Relaxed structures from a DFT study of Fe at the coincidence interface of Cu(111) with Ru(0001)

They can include metastable forms and reference structures, such as a clean host or a free molecule. Learned potentials proposed many of the starting structures, and made any amorphous part.

A periodic cell (Cu90FeRu48, net moment 3.4 μB), relaxed in r2SCAN with the first 25 atoms held:
139
Lattice="8.8487 2.1895 0 -6.3205 6.5684 0 0 0 23.3596" pbc="T T T"
Ru 1.865 1.82 19.224
Ru -0.64 2.51 19.224
Ru 6.286 2.876 19.211
Ru 3.736 3.631 19.201
Ru 1.248 4.398 19.211
Ru -1.245 5.075 19.206
Ru 5.706 5.415 19.201
Ru -3.764 5.81 19.211
Ru 3.176 6.228 19.201
Ru -6.305 6.564 19.224
Ru 0.625 6.946 19.206
Ru -1.931 7.631 19.206
Cu 0.414 1.442 21.442
Cu 3.009 1.428 21.478
Cu 5.542 1.465 21.459
Cu 1.751 3.516 21.503
Cu -0.872 3.696 21.478
Cu 6.797 3.752 21.503
Cu 0.398 5.747 21.459
Cu -4.779 5.815 21.503
Cu -2.171 5.871 21.459
Cu 1.633 7.959 21.478
Cu 4.341 3.645 21.597
Cu -3.459 3.742 21.597
Cu 2.886 5.696 21.597
Cu 1.69 0.73 0.177
Cu -2.113 2.916 0.223
Cu 0.401 2.89 0.177
Cu 2.97 2.894 0.223
Cu 5.53 2.888 0.233
Cu 8.025 2.883 0.177
Cu 1.652 5.047 0.236
Cu -3.387 5.136 0.236
Cu -0.87 5.095 0.192
Cu 0.429 7.248 0.192
Cu -2.085 7.296 0.192
Cu 2.939 7.26 0.222
Cu 4.215 5.087 0.281
Cu 6.772 2.148 2.268
Cu -0.835 2.15 2.262
Cu 1.688 2.169 2.262
Cu 4.233 2.168 2.275
Cu 0.409 4.34 2.271
Cu 2.951 4.347 2.298
Cu 5.495 4.345 2.297
Cu -2.106 4.355 2.277
Cu -5.876 6.543 2.263
Cu -0.831 6.539 2.26
Cu 1.699 6.53 2.276
Cu 4.227 6.549 2.299
Cu -3.357 6.565 2.271
Cu 0.445 1.426 4.336
Cu 2.968 1.44 4.334
Cu 5.503 1.425 4.323
Cu -0.829 3.604 4.335
Cu 1.694 3.617 4.342
Cu 4.232 3.618 4.349
Cu 6.769 3.604 4.341
Cu -4.603 5.815 4.342
Cu -2.086 5.807 4.328
Cu 0.442 5.802 4.324
Cu 1.72 7.993 4.329
Cu -3.348 3.612 4.351
Cu 2.974 5.807 4.35
Cu 1.725 0.702 6.412
Cu -2.078 2.857 6.41
Cu 0.443 2.876 6.413
Cu 2.963 2.896 6.405
Cu 5.502 2.876 6.394
Cu 8.048 2.874 6.408
Cu -3.328 5.063 6.404
Cu -0.811 5.059 6.375
Cu 1.716 5.079 6.399
Cu 4.246 5.071 6.42
Cu -2.079 7.264 6.377
Cu 0.464 7.263 6.371
Cu 3.005 7.27 6.401
Cu 6.766 2.147 8.438
Cu 4.206 2.152 8.433
Cu -0.794 6.519 8.386
Cu 1.762 6.565 8.433
Cu -0.805 2.122 8.501
Cu 1.712 2.156 8.499
Cu -2.048 4.284 8.454
Cu 0.476 4.345 8.453
Cu 5.5 4.321 8.492
Cu 2.984 4.363 8.486
Cu -5.834 6.534 8.49
Cu -3.317 6.502 8.454
Cu 4.285 6.515 8.495
Cu 5.407 1.39 10.42
Cu -1.96 5.698 10.441
Cu 0.538 5.905 10.436
Cu 2.941 1.29 10.532
Cu -0.654 3.61 10.537
Cu 6.712 3.586 10.547
Cu 1.67 8.091 10.519
Cu 0.461 1.419 10.595
Cu 1.782 3.64 10.56
Cu 4.183 3.558 10.561
Cu -4.575 5.75 10.557
Cu 3.007 5.872 10.575
Fe -3.265 3.556 10.707
Ru 1.468 0.369 12.817
Ru 3.387 2.193 12.825
Ru 0.813 2.885 12.814
Ru 7.821 3.243 12.814
Ru -1.71 3.642 12.812
Ru 5.288 3.996 12.815
Ru 2.731 4.689 12.828
Ru 0.183 5.417 12.835
Ru -2.353 6.218 12.828
Ru 4.593 6.565 12.809
Ru 2.107 7.241 12.833
Ru -0.387 8.009 12.836
Ru 1.891 1.809 14.941
Ru -0.644 2.53 14.945
Ru 6.317 2.902 14.936
Ru 1.257 4.356 14.937
Ru -1.283 5.087 14.919
Ru -3.801 5.817 14.947
Ru 0.629 6.907 14.919
Ru -1.901 7.651 14.917
Ru 2.526 8.731 14.944
Ru 3.789 3.638 14.952
Ru 5.675 5.45 14.953
Ru 3.157 6.175 14.967
Ru 3.363 2.168 17.096
Ru 0.833 2.904 17.096
Ru 7.786 3.258 17.102
Ru -1.69 3.628 17.099
Ru 5.257 3.985 17.117
Ru 2.726 4.729 17.12
Ru 0.198 5.46 17.075
Ru -2.315 6.186 17.082
Ru 4.638 6.549 17.116
Ru -4.846 6.915 17.099
Ru 2.098 7.281 17.099
Ru -0.43 8.001 17.076

A periodic cell (Cu90FeRu48, net moment 3.5 μB), relaxed in r2SCAN with the first 25 atoms held:
139
Lattice="8.8487 2.1895 0 -6.3205 6.5684 0 0 0 23.3596" pbc="T T T"
Ru 1.865 1.82 19.224
Ru -0.64 2.51 19.224
Ru 6.286 2.876 19.211
Ru 3.736 3.631 19.201
Ru 1.248 4.398 19.211
Ru -1.245 5.075 19.206
Ru 5.706 5.415 19.201
Ru -3.764 5.81 19.211
Ru 3.176 6.228 19.201
Ru -6.305 6.564 19.224
Ru 0.625 6.946 19.206
Ru -1.931 7.631 19.206
Cu 0.414 1.442 21.442
Cu 3.009 1.428 21.478
Cu 5.542 1.465 21.459
Cu 1.751 3.516 21.503
Cu -0.872 3.696 21.478
Cu 6.797 3.752 21.503
Cu 0.398 5.747 21.459
Cu -4.779 5.815 21.503
Cu -2.171 5.871 21.459
Cu 1.633 7.959 21.478
Cu 4.341 3.645 21.597
Cu -3.459 3.742 21.597
Cu 2.886 5.696 21.597
Cu 1.684 0.736 0.177
Cu -2.118 2.922 0.223
Cu 0.395 2.896 0.177
Cu 2.965 2.901 0.223
Cu 5.525 2.894 0.235
Cu 8.02 2.889 0.177
Cu -3.393 5.142 0.235
Cu -0.875 5.101 0.191
Cu 1.646 5.053 0.235
Cu -2.091 7.302 0.191
Cu 0.423 7.254 0.192
Cu 2.932 7.266 0.223
Cu 4.209 5.093 0.28
Cu -0.846 2.162 2.263
Cu 1.677 2.181 2.263
Cu 4.223 2.178 2.275
Cu 6.763 2.159 2.269
Cu -2.116 4.367 2.276
Cu 0.399 4.353 2.269
Cu 2.941 4.36 2.297
Cu 5.484 4.357 2.296
Cu 1.687 6.542 2.277
Cu -5.887 6.555 2.263
Cu -3.367 6.576 2.27
Cu -0.842 6.552 2.26
Cu 4.216 6.561 2.298
Cu 0.428 1.443 4.337
Cu 5.489 1.443 4.323
Cu 2.952 1.456 4.332
Cu -3.364 3.63 4.35
Cu -0.844 3.622 4.334
Cu 1.678 3.636 4.341
Cu 4.217 3.633 4.346
Cu 6.752 3.621 4.338
Cu -4.62 5.832 4.341
Cu -2.102 5.825 4.326
Cu 0.425 5.819 4.325
Cu 1.706 8.009 4.333
Cu 2.958 5.825 4.35
Cu 1.702 0.724 6.41
Cu -2.099 2.879 6.405
Cu 0.421 2.899 6.412
Cu 2.942 2.917 6.402
Cu 5.482 2.896 6.395
Cu 8.026 2.897 6.409
Cu -3.35 5.088 6.402
Cu -0.833 5.082 6.377
Cu 1.695 5.102 6.399
Cu 4.225 5.092 6.414
Cu -2.098 7.288 6.372
Cu 0.445 7.285 6.375
Cu 2.986 7.292 6.409
Cu 4.18 2.18 8.433
Cu 6.741 2.175 8.446
Cu -2.074 4.313 8.441
Cu -0.822 6.551 8.389
Cu 1.739 6.591 8.44
Cu -0.833 2.153 8.498
Cu 1.684 2.187 8.493
Cu 5.473 4.338 8.479
Cu 0.449 4.376 8.454
Cu 2.958 4.386 8.48
Cu -3.348 6.535 8.452
Cu 4.26 6.544 8.497
Cu -5.856 6.564 8.502
Cu 5.362 1.43 10.431
Cu -2.01 5.725 10.43
Cu 0.493 5.941 10.439
Cu 2.904 1.339 10.523
Cu -0.697 3.646 10.537
Cu 1.629 8.115 10.525
Cu 0.424 1.451 10.592
Cu -3.285 3.563 10.572
Cu 4.156 3.605 10.57
Cu 6.689 3.63 10.556
Cu 1.739 3.669 10.558
Cu 2.97 5.867 10.57
Fe -4.601 5.743 10.653
Ru 1.465 0.373 12.79
Ru 3.398 2.195 12.828
Ru 0.821 2.883 12.818
Ru 7.816 3.247 12.815
Ru -1.715 3.628 12.83
Ru 5.292 4.004 12.829
Ru 2.734 4.683 12.833
Ru 0.184 5.411 12.835
Ru -2.34 6.215 12.83
Ru 4.607 6.549 12.804
Ru 2.117 7.238 12.822
Ru -0.375 8.001 12.832
Ru -0.639 2.53 14.941
Ru 6.319 2.898 14.935
Ru 1.262 4.356 14.939
Ru -1.279 5.085 14.917
Ru -3.799 5.815 14.934
Ru 0.633 6.904 14.922
Ru -1.899 7.648 14.914
Ru 2.53 8.729 14.939
Ru 1.897 1.811 14.95
Ru 3.793 3.635 14.961
Ru 5.679 5.446 14.969
Ru 3.164 6.177 14.958
Ru 3.367 2.166 17.102
Ru 0.834 2.904 17.098
Ru 7.789 3.257 17.098
Ru -1.686 3.628 17.1
Ru 5.259 3.983 17.116
Ru 2.729 4.731 17.116
Ru 0.2 5.459 17.074
Ru -2.314 6.186 17.079
Ru 4.64 6.55 17.116
Ru -4.844 6.914 17.098
Ru 2.101 7.28 17.101
Ru -0.428 8 17.075

A periodic cell (Cu90FeRu48, net moment 3.2 μB), relaxed in r2SCAN with the first 25 atoms held:
139
Lattice="8.8487 2.1895 0 -6.3205 6.5684 0 0 0 23.3596" pbc="T T T"
Ru 1.865 1.82 19.224
Ru -0.64 2.51 19.224
Ru 6.286 2.876 19.211
Ru 3.736 3.631 19.201
Ru 1.248 4.398 19.211
Ru -1.245 5.075 19.206
Ru 5.706 5.415 19.201
Ru -3.764 5.81 19.211
Ru 3.176 6.228 19.201
Ru -6.305 6.564 19.224
Ru 0.625 6.946 19.206
Ru -1.931 7.631 19.206
Cu 0.414 1.442 21.442
Cu 3.009 1.428 21.478
Cu 5.542 1.465 21.459
Cu 1.751 3.516 21.503
Cu -0.872 3.696 21.478
Cu 6.797 3.752 21.503
Cu 0.398 5.747 21.459
Cu -4.779 5.815 21.503
Cu -2.171 5.871 21.459
Cu 1.633 7.959 21.478
Cu 4.341 3.645 21.597
Cu -3.459 3.742 21.597
Cu 2.886 5.696 21.597
Cu 1.684 0.737 0.178
Cu -2.118 2.923 0.223
Cu 0.395 2.897 0.178
Cu 2.964 2.901 0.223
Cu 5.525 2.895 0.235
Cu 8.019 2.89 0.178
Cu -3.393 5.143 0.234
Cu -0.876 5.102 0.191
Cu 1.646 5.055 0.235
Cu -2.091 7.303 0.192
Cu 0.423 7.255 0.192
Cu 2.932 7.268 0.223
Cu 4.209 5.094 0.281
Cu -0.846 2.164 2.264
Cu 1.677 2.183 2.264
Cu 4.221 2.18 2.276
Cu 6.761 2.161 2.27
Cu -2.116 4.368 2.277
Cu 0.399 4.355 2.271
Cu 2.94 4.361 2.297
Cu 5.485 4.358 2.296
Cu 1.687 6.545 2.277
Cu -5.888 6.557 2.264
Cu -3.368 6.578 2.27
Cu -0.842 6.554 2.259
Cu 4.215 6.564 2.297
Cu 0.428 1.447 4.339
Cu 5.487 1.444 4.325
Cu 2.95 1.458 4.335
Cu -3.364 3.632 4.347
Cu -0.844 3.625 4.336
Cu 1.678 3.638 4.343
Cu 4.216 3.637 4.346
Cu 6.753 3.623 4.342
Cu -4.621 5.836 4.341
Cu -2.101 5.828 4.325
Cu 0.425 5.823 4.326
Cu 2.957 5.828 4.347
Cu 1.705 8.014 4.334
Cu 1.699 0.728 6.417
Cu -2.098 2.884 6.405
Cu 0.423 2.902 6.417
Cu 2.942 2.921 6.403
Cu 5.481 2.901 6.395
Cu 8.028 2.902 6.417
Cu -3.35 5.091 6.396
Cu -0.833 5.087 6.378
Cu 1.695 5.106 6.397
Cu 4.224 5.096 6.412
Cu -2.101 7.291 6.377
Cu 0.443 7.29 6.377
Cu 2.983 7.295 6.404
Cu 4.183 2.186 8.434
Cu 6.74 2.186 8.446
Cu -2.075 4.322 8.44
Cu -3.349 6.534 8.446
Cu -0.824 6.557 8.394
Cu 1.734 6.592 8.439
Cu -0.826 2.161 8.511
Cu 1.687 2.187 8.508
Cu 5.472 4.35 8.479
Cu 0.452 4.382 8.452
Cu 2.96 4.393 8.479
Cu 4.255 6.545 8.479
Cu -5.865 6.565 8.51
Cu 5.376 1.442 10.432
Cu -2.006 5.734 10.438
Cu 0.495 5.946 10.443
Cu 2.928 1.32 10.521
Cu -0.698 3.668 10.53
Cu 1.617 8.118 10.526
Cu -3.297 3.592 10.575
Cu 4.154 3.615 10.571
Cu 1.748 3.696 10.553
Cu 6.678 3.655 10.552
Cu -4.582 5.752 10.552
Cu 2.985 5.901 10.577
Fe 0.438 1.447 10.689
Ru 1.478 0.367 12.794
Ru 3.394 2.191 12.821
Ru 0.813 2.886 12.792
Ru 7.816 3.236 12.793
Ru -1.721 3.629 12.823
Ru 5.293 4.001 12.83
Ru 2.735 4.69 12.831
Ru 0.186 5.411 12.84
Ru -2.345 6.211 12.841
Ru 4.607 6.557 12.831
Ru 2.113 7.236 12.821
Ru -0.384 8.002 12.839
Ru 1.892 1.808 14.935
Ru -0.642 2.528 14.936
Ru 6.313 2.897 14.948
Ru -1.277 5.081 14.918
Ru 0.634 6.906 14.919
Ru -1.901 7.648 14.917
Ru 2.528 8.731 14.937
Ru 3.786 3.633 14.957
Ru 1.263 4.358 14.951
Ru 5.678 5.446 14.957
Ru -3.798 5.812 14.951
Ru 3.162 6.177 14.96
Ru 3.364 2.166 17.099
Ru 0.834 2.903 17.097
Ru 7.788 3.257 17.097
Ru -1.688 3.627 17.099
Ru 5.257 3.984 17.117
Ru 2.728 4.73 17.116
Ru 0.199 5.46 17.076
Ru -2.314 6.184 17.078
Ru 4.639 6.547 17.118
Ru -4.845 6.914 17.098
Ru 2.1 7.28 17.099
Ru -0.43 7.998 17.078

A periodic cell (Cu90FeRu48, net moment 3.3 μB), relaxed in r2SCAN with the first 25 atoms held:
139
Lattice="8.8487 2.1895 0 -6.3205 6.5684 0 0 0 23.3596" pbc="T T T"
Ru 1.865 1.82 19.224
Ru -0.64 2.51 19.224
Ru 6.286 2.876 19.211
Ru 3.736 3.631 19.201
Ru 1.248 4.398 19.211
Ru -1.245 5.075 19.206
Ru 5.706 5.415 19.201
Ru -3.764 5.81 19.211
Ru 3.176 6.228 19.201
Ru -6.305 6.564 19.224
Ru 0.625 6.946 19.206
Ru -1.931 7.631 19.206
Cu 0.414 1.442 21.442
Cu 3.009 1.428 21.478
Cu 5.542 1.465 21.459
Cu 1.751 3.516 21.503
Cu -0.872 3.696 21.478
Cu 6.797 3.752 21.503
Cu 0.398 5.747 21.459
Cu -4.779 5.815 21.503
Cu -2.171 5.871 21.459
Cu 1.633 7.959 21.478
Cu 4.341 3.645 21.597
Cu -3.459 3.742 21.597
Cu 2.886 5.696 21.597
Cu 1.681 0.742 0.176
Cu -2.122 2.928 0.222
Cu 0.392 2.901 0.178
Cu 2.961 2.907 0.223
Cu 5.522 2.9 0.235
Cu 8.016 2.895 0.178
Cu -3.397 5.148 0.234
Cu -0.879 5.107 0.192
Cu 1.642 5.06 0.235
Cu -2.094 7.308 0.192
Cu 0.419 7.26 0.192
Cu 2.929 7.272 0.223
Cu 4.206 5.099 0.28
Cu -0.853 2.174 2.262
Cu 1.671 2.192 2.262
Cu 4.216 2.19 2.275
Cu 6.755 2.17 2.27
Cu -2.123 4.378 2.276
Cu 0.392 4.365 2.27
Cu 2.934 4.371 2.296
Cu 5.478 4.368 2.296
Cu -5.894 6.567 2.262
Cu -3.374 6.587 2.269
Cu -0.849 6.564 2.261
Cu 1.68 6.554 2.277
Cu 4.209 6.572 2.296
Cu 0.417 1.461 4.334
Cu 2.942 1.471 4.332
Cu 5.478 1.459 4.326
Cu -3.374 3.647 4.348
Cu -0.855 3.641 4.335
Cu 6.743 3.638 4.34
Cu 1.669 3.652 4.34
Cu 4.206 3.651 4.347
Cu -4.63 5.849 4.34
Cu -2.111 5.841 4.326
Cu 0.415 5.837 4.327
Cu 2.947 5.841 4.348
Cu 1.696 8.027 4.332
Cu 1.686 0.748 6.405
Cu -2.111 2.903 6.404
Cu 0.408 2.925 6.41
Cu 2.928 2.938 6.401
Cu 5.469 2.919 6.397
Cu 8.013 2.919 6.409
Cu -3.362 5.11 6.399
Cu -0.845 5.107 6.381
Cu 1.683 5.125 6.399
Cu 4.212 5.113 6.412
Cu -2.114 7.308 6.378
Cu 0.431 7.307 6.377
Cu 2.971 7.313 6.404
Cu 4.16 2.208 8.432
Cu 6.729 2.203 8.447
Cu -0.845 6.581 8.405
Cu 1.723 6.616 8.442
Cu -0.845 2.181 8.495
Cu 1.664 2.217 8.49
Cu -2.088 4.35 8.452
Cu 0.434 4.41 8.456
Cu 2.943 4.414 8.48
Cu 5.46 4.365 8.479
Cu -5.88 6.588 8.49
Cu -3.365 6.56 8.451
Cu 4.243 6.566 8.479
Cu 5.35 1.493 10.428
Cu 0.483 5.991 10.448
Cu 2.873 1.361 10.52
Cu -0.7 3.665 10.533
Cu -4.623 5.775 10.544
Fe -2.036 5.755 10.538
Cu 1.618 8.156 10.534
Cu 0.422 1.463 10.591
Cu -3.312 3.6 10.566
Cu 4.135 3.639 10.572
Cu 1.724 3.712 10.557
Cu 6.686 3.682 10.556
Cu 2.97 5.913 10.577
Ru 3.402 2.185 12.827
Ru 0.826 2.874 12.81
Ru 7.819 3.243 12.81
Ru -1.723 3.625 12.821
Ru 5.293 3.996 12.825
Ru 2.739 4.688 12.828
Ru 0.184 5.4 12.828
Ru 4.614 6.563 12.823
Ru -4.845 6.929 12.812
Ru 2.115 7.235 12.819
Ru -0.38 7.992 12.831
Ru -2.336 6.208 12.858
Ru 1.896 1.805 14.94
Ru -0.639 2.527 14.937
Ru 6.32 2.895 14.933
Ru 1.264 4.35 14.939
Ru -1.273 5.077 14.931
Ru 0.635 6.899 14.918
Ru -1.894 7.651 14.937
Ru 2.529 8.728 14.935
Ru 3.791 3.631 14.954
Ru 5.677 5.447 14.954
Ru -3.802 5.812 14.953
Ru 3.163 6.173 14.956
Ru 3.364 2.167 17.101
Ru 0.835 2.901 17.097
Ru 7.789 3.256 17.096
Ru -1.688 3.624 17.099
Ru 5.259 3.983 17.114
Ru 2.729 4.729 17.115
Ru 0.203 5.457 17.078
Ru -2.313 6.183 17.078
Ru 4.639 6.545 17.119
Ru -4.846 6.914 17.1
Ru 2.101 7.279 17.096
Ru -0.425 7.999 17.08

A periodic cell (Cu90FeRu48, net moment 3.4 μB), relaxed in r2SCAN with the first 25 atoms held:
139
Lattice="8.8487 2.1895 0 -6.3205 6.5684 0 0 0 23.3596" pbc="T T T"
Ru 1.865 1.82 19.224
Ru -0.64 2.51 19.224
Ru 6.286 2.876 19.211
Ru 3.736 3.631 19.201
Ru 1.248 4.398 19.211
Ru -1.245 5.075 19.206
Ru 5.706 5.415 19.201
Ru -3.764 5.81 19.211
Ru 3.176 6.228 19.201
Ru -6.305 6.564 19.224
Ru 0.625 6.946 19.206
Ru -1.931 7.631 19.206
Cu 0.414 1.442 21.442
Cu 3.009 1.428 21.478
Cu 5.542 1.465 21.459
Cu 1.751 3.516 21.503
Cu -0.872 3.696 21.478
Cu 6.797 3.752 21.503
Cu 0.398 5.747 21.459
Cu -4.779 5.815 21.503
Cu -2.171 5.871 21.459
Cu 1.633 7.959 21.478
Cu 4.341 3.645 21.597
Cu -3.459 3.742 21.597
Cu 2.886 5.696 21.597
Cu 1.684 0.738 0.176
Cu -2.119 2.924 0.222
Cu 0.395 2.898 0.178
Cu 2.965 2.904 0.223
Cu 5.525 2.897 0.234
Cu 8.019 2.892 0.178
Cu -3.393 5.145 0.234
Cu -0.875 5.104 0.191
Cu 1.646 5.057 0.235
Cu -2.091 7.305 0.192
Cu 0.423 7.257 0.192
Cu 2.932 7.269 0.223
Cu 4.21 5.095 0.281
Cu -0.847 2.167 2.262
Cu 1.677 2.185 2.261
Cu 4.223 2.184 2.275
Cu 6.761 2.164 2.269
Cu -2.117 4.372 2.275
Cu 0.399 4.358 2.27
Cu 2.94 4.365 2.296
Cu 5.484 4.361 2.296
Cu 1.687 6.547 2.277
Cu -5.888 6.56 2.262
Cu -3.369 6.581 2.27
Cu -0.842 6.557 2.26
Cu 4.215 6.566 2.296
Cu 5.488 1.449 4.325
Cu 0.427 1.45 4.335
Cu 2.952 1.463 4.33
Cu -3.364 3.637 4.347
Cu -0.846 3.63 4.333
Cu 1.679 3.642 4.339
Cu 4.215 3.642 4.346
Cu 6.753 3.628 4.34
Cu -4.622 5.84 4.34
Cu -2.103 5.832 4.325
Cu 0.425 5.827 4.327
Cu 2.957 5.833 4.349
Cu 1.704 8.017 4.333
Cu 1.703 0.734 6.406
Cu -2.099 2.889 6.404
Cu 0.422 2.909 6.407
Cu 2.943 2.927 6.402
Cu 5.481 2.908 6.395
Cu 8.027 2.906 6.411
Cu -3.351 5.097 6.397
Cu -0.833 5.093 6.377
Cu 1.695 5.112 6.396
Cu 4.223 5.102 6.414
Cu -2.1 7.297 6.375
Cu 0.444 7.297 6.38
Cu 2.981 7.302 6.408
Cu 4.181 2.194 8.435
Cu -2.075 4.326 8.44
Cu 0.448 4.384 8.447
Cu -3.343 6.544 8.444
Cu -0.822 6.566 8.392
Cu 1.736 6.604 8.45
Cu -0.827 2.166 8.495
Cu 1.687 2.198 8.49
Cu 6.746 2.194 8.457
Cu 2.955 4.399 8.481
Cu 5.47 4.357 8.479
Cu -5.86 6.573 8.501
Cu 4.254 6.554 8.482
Cu 5.365 1.449 10.433
Cu -2.009 5.738 10.434
Cu 0.487 5.931 10.431
Cu 2.904 1.336 10.523
Cu -0.698 3.657 10.536
Cu 6.682 3.695 10.549
Cu -4.596 5.776 10.55
Cu 0.441 1.471 10.589
Cu -3.306 3.617 10.572
Cu 4.154 3.619 10.569
Cu 1.744 3.689 10.559
Cu 2.984 5.897 10.58
Fe 1.621 8.14 10.618
Ru 1.471 0.364 12.809
Ru 3.398 2.186 12.825
Ru 0.822 2.883 12.814
Ru 7.811 3.243 12.792
Ru -1.72 3.626 12.827
Ru 5.289 4.003 12.829
Ru 2.737 4.684 12.835
Ru 0.184 5.406 12.831
Ru -2.348 6.213 12.835
Ru 4.608 6.554 12.834
Ru 2.113 7.233 12.809
Ru -0.379 7.999 12.834
Ru 1.892 1.806 14.936
Ru -0.641 2.531 14.945
Ru 6.32 2.896 14.933
Ru 1.262 4.355 14.94
Ru -1.277 5.084 14.916
Ru -3.802 5.815 14.935
Ru 0.633 6.903 14.925
Ru -1.9 7.646 14.923
Ru 2.527 8.731 14.938
Ru 3.79 3.632 14.957
Ru 5.677 5.447 14.957
Ru 3.163 6.171 14.975
Ru 3.364 2.166 17.097
Ru 0.835 2.902 17.098
Ru 7.787 3.257 17.097
Ru -1.688 3.627 17.097
Ru 5.258 3.983 17.116
Ru 2.727 4.728 17.118
Ru 0.199 5.457 17.078
Ru -2.315 6.184 17.076
Ru 4.641 6.549 17.119
Ru -4.844 6.913 17.1
Ru 2.1 7.28 17.097
Ru -0.429 8 17.079

A periodic cell (Cu90FeRu48, net moment 3.2 μB), relaxed in r2SCAN with the first 25 atoms held:
139
Lattice="8.8487 2.1895 0 -6.3205 6.5684 0 0 0 23.3596" pbc="T T T"
Ru 1.865 1.82 19.224
Ru -0.64 2.51 19.224
Ru 6.286 2.876 19.211
Ru 3.736 3.631 19.201
Ru 1.248 4.398 19.211
Ru -1.245 5.075 19.206
Ru 5.706 5.415 19.201
Ru -3.764 5.81 19.211
Ru 3.176 6.228 19.201
Ru -6.305 6.564 19.224
Ru 0.625 6.946 19.206
Ru -1.931 7.631 19.206
Cu 0.414 1.442 21.442
Cu 3.009 1.428 21.478
Cu 5.542 1.465 21.459
Cu 1.751 3.516 21.503
Cu -0.872 3.696 21.478
Cu 6.797 3.752 21.503
Cu 0.398 5.747 21.459
Cu -4.779 5.815 21.503
Cu -2.171 5.871 21.459
Cu 1.633 7.959 21.478
Cu 4.341 3.645 21.597
Cu -3.459 3.742 21.597
Cu 2.886 5.696 21.597
Cu 1.683 0.738 0.177
Cu -2.119 2.924 0.223
Cu 0.394 2.898 0.177
Cu 2.963 2.902 0.221
Cu 5.525 2.896 0.233
Cu 8.018 2.891 0.177
Cu -3.394 5.144 0.234
Cu -0.877 5.103 0.191
Cu 1.645 5.056 0.235
Cu -2.092 7.304 0.192
Cu 0.422 7.256 0.192
Cu 2.931 7.268 0.222
Cu 4.207 5.096 0.279
Cu -0.848 2.166 2.262
Cu 1.676 2.185 2.262
Cu 4.223 2.184 2.272
Cu 6.76 2.163 2.268
Cu -2.118 4.371 2.276
Cu 0.397 4.357 2.27
Cu 2.939 4.361 2.294
Cu 5.48 4.362 2.293
Cu 1.685 6.546 2.276
Cu -5.889 6.559 2.261
Cu -3.369 6.58 2.269
Cu -0.844 6.556 2.26
Cu 4.214 6.565 2.296
Cu 0.425 1.449 4.335
Cu 5.486 1.448 4.324
Cu 2.952 1.462 4.327
Cu -3.369 3.636 4.348
Cu -0.849 3.628 4.335
Cu 1.675 3.64 4.34
Cu 4.213 3.64 4.347
Cu 6.747 3.629 4.335
Cu -4.624 5.838 4.338
Cu -2.104 5.831 4.326
Cu 0.422 5.824 4.327
Cu 2.954 5.828 4.344
Cu 1.702 8.015 4.331
Cu 1.702 0.732 6.406
Cu -2.105 2.889 6.403
Cu 0.418 2.907 6.41
Cu 2.939 2.925 6.4
Cu 5.476 2.905 6.396
Cu 8.018 2.907 6.407
Cu -3.354 5.095 6.398
Cu -0.837 5.09 6.379
Cu 1.69 5.107 6.398
Cu 4.219 5.098 6.412
Cu -2.101 7.295 6.375
Cu 0.439 7.293 6.377
Cu 2.978 7.297 6.402
Cu 4.17 2.191 8.437
Cu -2.081 4.325 8.441
Cu -3.341 6.545 8.45
Cu -0.825 6.558 8.395
Cu 1.729 6.586 8.443
Cu -0.846 2.163 8.497
Cu 1.677 2.202 8.494
Cu 6.727 2.178 8.452
Cu 5.467 4.347 8.482
Cu 0.439 4.381 8.455
Cu 2.954 4.399 8.483
Cu 4.259 6.546 8.485
Fe -5.869 6.564 8.501
Cu 5.348 1.441 10.437
Cu -2.006 5.724 10.44
Cu 0.49 5.953 10.446
Cu 2.891 1.33 10.528
Cu -0.698 3.645 10.537
Cu 1.613 8.133 10.542
Cu 0.426 1.446 10.594
Cu -3.3 3.592 10.577
Cu 4.148 3.618 10.571
Cu 1.737 3.689 10.559
Cu 6.682 3.656 10.559
Cu -4.589 5.761 10.561
Cu 2.977 5.905 10.58
Ru 1.472 0.364 12.813
Ru 3.397 2.189 12.824
Ru 0.821 2.88 12.814
Ru 7.819 3.245 12.813
Ru -1.72 3.63 12.827
Ru 5.292 4.001 12.828
Ru 2.738 4.689 12.828
Ru 0.186 5.406 12.836
Ru -2.344 6.215 12.837
Ru 4.608 6.555 12.833
Ru 2.114 7.236 12.828
Ru -0.376 8.001 12.835
Ru 1.895 1.807 14.937
Ru -0.641 2.529 14.938
Ru 6.317 2.897 14.937
Ru 1.263 4.354 14.94
Ru -1.277 5.084 14.921
Ru -3.799 5.815 14.938
Ru 0.635 6.904 14.92
Ru -1.897 7.648 14.919
Ru 2.528 8.73 14.941
Ru 3.79 3.633 14.959
Ru 5.676 5.448 14.957
Ru 3.162 6.174 14.964
Ru 3.365 2.166 17.099
Ru 0.834 2.902 17.097
Ru 7.788 3.258 17.097
Ru -1.688 3.627 17.099
Ru 5.259 3.984 17.117
Ru 2.728 4.73 17.116
Ru 0.2 5.458 17.076
Ru -2.314 6.185 17.078
Ru 4.639 6.548 17.117
Ru -4.845 6.914 17.099
Ru 2.1 7.28 17.099
Ru -0.428 7.999 17.077
